With r2SCAN+U+rVV10, we obtain for RbMoH2Cl8 (P-1) an average spin moment per Mo atom including induced moments of 1 μ_B.